Simulation summary

r2SCAN meta-GGA predicts that the Sr-Li-Pt compound SrLi2Pt (#63) has a ΔH_f of -0.50 eV atom⁻¹.